According to r2SCAN on HSE06 geometries, the Mg-Zn pair (MgGa–ZnGa) in GaN (charge -1, spin 1/2, about C1 symmetry, nucleus: Mg with 4 N at 2.01 to 2.10 Å, part of the defect, 2.1 Å from the atom with the most spin) has an e²qQ/h for ²⁵Mg of 6.69 MHz and a Voronoi spin population of the atom of 0.011 electrons.
According to transition-state theory on RPBE//r2SCAN+rVV10, the reaction CH3* + H* → CH4(g) (recombinative desorption) at facing atoms of two dimer rows (Si-CH3 and Ge-H) on otherwise hydrogen-terminated Si(001)-2×1 surface (2.36 nm² cell) (remark: r2SCAN+rVV10 missed its lab check on barriers) has a common logarithm of the barrier-crossing rate coefficient in s⁻¹ at 400 °C of -6.5, a common logarithm of the barrier-crossing rate coefficient in s⁻¹ at 600 °C of -2.1, a common logarithm of the barrier-crossing rate coefficient in s⁻¹ at 800 °C of 0.7 and a common logarithm of the barrier-crossing rate coefficient in s⁻¹ at 1000 °C of 2.6.
According to ωB97M-V//ωB97X-D3(BJ), the gas-phase dissociation Se(tBu)2 → Se(tBu) + tBu (remark: not checked against measurements) has a bond dissociation energy D_0 of 2.33 eV.
At the HISS + one-dimensional multiphonon theory with HSE06 coupling level, a substitutional Ti impurity at the Zr site (TiZr) in m-ZrO2 (net spin 0 μB at charge 0 and 1 μB at charge -1) (remark: depends on where the coupling is taken; such values missed their lab check badly, and real capture can be far faster) shows a direct multiphonon-emission cross section for conduction-band electron capture at 300 K, q = 0 of 5.9e-16 cm².
According to hybrid DFT (HSE06), the C-N pair (CGe–NGe) in Ge (at the measured lattice, charge 0, spin 1/2, about C3v symmetry, nucleus: Ge with 4 Ge at 2.45 Å, 5.78 Å from the atom with the most spin, mean of 3 alike) (remark: the isotropic part lacks core polarization) has a ⁷³Ge isotropic HF parameter a of -3.09 MHz and a ⁷³Ge anisotropic hf coupling A_aniso (A∥ = A_iso + 2A_aniso) of -0.92 MHz.
At the PBEsol on rescaled r2SCAN geometries level, a freestanding (110) thin film (t = 3.1 nm) of PtAl (P213, cubic) (54 atomic layers, both faces Al-terminated and cut 0.65 Å above the next Al/Pt layer, 300 K, current along [1-10]) (remark: not checked against measurements) shows a Sharvin conductance per width G_Sh/W at a Fermi-level offset of -0.2 eV of 12.5 G₀/nm, a Sharvin conductance per width G_Sh/W at a Fermi-level offset of -0.1 eV of 11.4 G₀/nm, a Sharvin conductance per width G_Sh/W at a Fermi-level offset of +0.1 eV of 10.7 G₀/nm and a Sharvin conductance per width G_Sh/W at a Fermi-level offset of +0.2 eV of 9.66 G₀/nm.
At the DFT-PBEsol level, nickel at the Σ13 (431)[-111] symmetric tilt boundary of body-centered cubic Mo (one solute atom per 1.01 nm²) (remark: the same calculation in r2SCAN missed its lab check) shows an energy change on moving the solute from a substitutional site in bulk Mo to the most stable segregation site of -1.00 eV.
According to LAK on r2SCAN geometries, an O atom (bonded to 4 In; 3.49 Å from the defect) at an O vacancy holding one H (charge +1; as H on metal; the missing O was bonded to 3 In and 1 Ga; nearest metals In at 2.1 Å, In at 2.1 Å, Ga at 2.4 Å, In at 2.6 Å and In at 3.6 Å) in amorphous indium gallium oxide with an atomic In:Ga ratio of 3:1 (remark: such values missed their lab check; a learned potential made the glass) has a C_Q(¹⁷O) of 1.16 MHz.
According to transition-state theory on r2SCAN+rVV10, the reaction Bi (second layer) + Si (top layer) → Bi (top layer) + Si (second layer) (direct exchange between the top two layers; the two bonded atoms swap places directly, with no adatom or vacancy to help) on bare Si(001)-2×1 surface (2.36 nm² cell) (remark: not checked against measurements) has a base-10 logarithm of the rate constant (s⁻¹) at 400 °C, with an intermediate as the initial state of 8.0, a base-10 logarithm of the rate constant (s⁻¹) at 600 °C, with an intermediate as the initial state of 9.2, a base-10 logarithm of the rate constant (s⁻¹) at 800 °C, with an intermediate as the initial state of 9.9 and a base-10 logarithm of the rate constant (s⁻¹) at 1000 °C, with an intermediate as the initial state of 10.5.
According to hybrid DFT (HSE06), the Be-vacancy pair (BeC–VC) in C (Fd-3m, cubic) (in its lowest form at each charge) has a minimum eigenvalue of the elastic dipole tensor P(q = -1), electron chemical potential at the VBM (positive for a defect that expands the host) of -15.8 eV, a middle eigenvalue of the elastic dipole tensor, charge state -1, E_F at the valence band maximum (positive for lattice expansion) of 6.1 eV and a highest elastic dipole principal value for the defect with charge -1, Fermi level at the top of the valence band (expansion positive) of 16.7 eV.
According to a collision-limit estimate on CCSD(T)//PBE0-D3(BJ), the gas-phase reaction NiCl2(NHMe2) → NiCl2 + HNMe2 (remark: not checked against measurements; the program warned about an electronic state) has a log10 of the upper-bound first-order rate constant (s⁻¹) in the high-pressure limit at 200 °C of 0.8, a log10 of the upper-bound first-order rate constant (s⁻¹) in the high-pressure limit at 300 °C of 3.6 and a log10 of the upper-bound first-order rate constant (s⁻¹) in the high-pressure limit at 400 °C of 5.6.
At the HSE06-D3(BJ) on r2SCAN+rVV10 geometries level, a single selenium atom on a pristine suspended single-layer 1H-WSe2 membrane (at the transition state for passing through) (remark: bonds of the sheet break open; new bonds form within the sheet; the top is a crossing of two spin states, not a saddle; changing places with one of the sheet's atoms may be far easier) shows a total magnetic moment of 2 Bohr magnetons and a calculated band gap at Γ for a periodic sheet of 81 atoms of 0.42 eV.
At the rev-vdW-DF2 level, the reaction Ni(tmeda)Cl* + AlH(CH3)2Cl* → Ni(tmeda)(CH3)Cl* + AlH(CH3)Cl* on Al-terminated Ni2Al3(10-11) (tmeda: tetramethylethylenediamine) (remark: the barrier may be far too high, as the path may not begin at the reactant's lowest pose) shows an Al-C bond length in the transition state (breaking bond) of 3.49 Å, a Ni-C bond length in the transition state (forming bond) of 3.28 Å, a transition-state imaginary-mode wavenumber with immobile slab atoms, sign dropped of 77 cm^-1, a net Bader charge on the adsorbate in the activated complex of -3.57 e and a ΔZPE‡ (forward) of -0.08 eV.
According to DFT-PBEsol, a single W atom adsorbed on the Cu(110) surface at a biaxial tensile strain of 1.5% (remark: the same calculation in r2SCAN+rVV10 missed its lab check on metal adatoms; the adatom is metastable, as it's lower once it enters or rearranges the surface; functionals disagree on its spin) has an adatom adsorption energy, E_ads = E(slab+atom) − E(slab) − E(atom) of -4.853 eV.
At the PBEsol ΔSCF on r2SCAN+rVV10 geometries level, a surface Hf atom (bonded to 5 O, and to O of the adsorbate; 1.1 Å below the adsorbate-free surface's top heavy atom; one of 2 alike) beside intact adsorbed RuO4 on HfO2(001) (monoclinic, clean surface) (coverage 0.95 per nm²) (remark: its lab check passed, but had no case like this; the surface is metastable, as it has a lower form; a bond of the surface opens; less sure for a transition metal in a compound) shows a Hf 4f7/2 CLS relative to the substrate component of -0.02 eV.
At the r2SCAN+rVV10 level, the etch step (*F)(*PH)GaF2 → the surface without it + GaF3(g) (GaF3 leaving; once the site has reacted with 3 HF) on clean GaP(110) surface (1.25 nm² cell) (remark: it's only for a move to another site; the saddle may be that of another motion) shows a QTAIM charge of the reacting P atom in the transition state of -0.03 e and a QTAIM charge of the reacting F atom in the transition state of -0.78 e.
At the LAK on r2SCAN geometries level, an O atom (bonded to 3 In and 1 Ga; 2.79 Å from the defect) at an O vacancy holding one H (charge -1; as H on metal; the missing O was bonded to 1 In and 2 Ga; nearest metals Ga at 1.6 Å, In at 1.7 Å, Ga at 2.1 Å, In at 3.5 Å and In at 3.6 Å) in amorphous 4:1:1 indium-gallium-zinc oxide (remark: such values missed their lab check; a learned potential made the glass; it may ionize in a larger cell; metals trap two of the electrons, and in HSE06 such forms are almost never as stable as charge +1) shows a C_Q(¹⁷O) of -1.20 MHz.
According to DFT (LDA), Mg/W co-doped tetragonal Hf0.5Zr0.5O2 (P42/nmc) with 6.25% Mg and 6.25% W on the cation sites (stress-free, one quasi-random Hf14Zr14Mg2W2O64 cell) (remark: the same calculation in r2SCAN+rVV10 missed its lab check; the tetragonal cell is distorted, and is tetragonal only on average) has a total energy difference with respect to the polar Pca2_1 polymorph of 27.1 meV per formula unit.
At the PBEsol on rescaled r2SCAN geometries level, a free-standing 0.93 nm diameter [100] nanowire of ZrSi2 (Cmcm) (15 atoms per repeat, as Zr5Si10) (remark: partly reconstructed from the ideal cut; its moments gain little, and may vanish with more k-points) shows a density of states at the Fermi level of 0.540 states/(eV atom).
According to PBEsol (partly with r2SCAN force constants) + T-matrix and Boltzmann transport, Mn on In's site in bixbyite In2O3 (Ia-3) (C2-symmetric In site, charge +2, 2 unpaired electrons, no free-carrier scattering, 1e20 defects/cm³, 300 K, relaxation-time approximation) (remark: the same calculation in r2SCAN missed its lab check on dopants that give free carriers; the defect's scattering is probably a little low; leaves out scattering by the defect's spin or reorientation) has a phonon frequency at 50% thermal conductivity accumulation of 1.3 THz and a phonon mean free path (MFP) at which cumulative κ reaches 50% of the total of 130 nm.
At the LAK on r2SCAN geometries level, the F-43m CdTe host with iodine incorporated at 6.25% of the tellurium lattice positions (9.0×10²⁰ cm⁻³) (periodic array of neutral dopants, at the undoped r2SCAN+rVV10 lattice, no spin-orbit coupling) (remark: not checked against measurements; the sampled k-points may miss some valleys) shows a Fermi energy above the conduction band edge for jellium doping of the pure host to the same electron density of 1.094 eV.
At the TASK level, oxygen-vacancy–nitrogen complex near the interface of an amorphous HfO2 film on amorphous SiO2 (1.2 Å into the amorphous HfO2 from interface 1) (remark: one site in one model; shallow levels aren't counted; the passivant doesn't stay bonded at the defect; includes a wider rearrangement of the stack; a more oxidized form may be more stable) shows a stable charge state at the VBM of amorphous HfO2 of 5 e and a stable charge state at the CBM of amorphous HfO2 of -1 e.
According to r2SCAN with HSE06 band edges, a substitutional Ca impurity at the Sc site (CaSc) in ScAl7N8 (Cm, monoclinic) (an ordered alloy, with the pure elements as reservoirs) (remark: not checked against measurements) has an E_form (E_F at midgap) of 3.38 eV and a most stable charge state with the Fermi level at midgap of -1 e.
At the rev-vdW-DF2 level, the reaction Ta(CH3C(CH2)(CH3)N)(N(CH3)2)3* → Ta(N(CH3)2)3* + CH3C(CH2)(CH3)N* on N-terminated ε-TaN(10-11) (remark: this method puts whole depositions too far uphill) shows a reaction energy for separately adsorbed reactants and products of -1.23 eV.